First-principles data

At the r2SCAN+rVV10 level, ZnC2N4H2 [P2_1/c, No. 14] shows an average volume per atom of 10.1 Å^3/atom.

According to r²SCAN, Li2Al3O4N [Cmc21] has an average volume per atom of 10.1 Å^3/atom.

According to r²SCAN, SrCaTi2O6 [R3, No. 146] has an average volume per atom of 11.7 Å^3/atom.

At the r²SCAN level, NpTcB4 [Cmmm, No. 65] shows an average volume per atom of 10.3 Å^3/atom.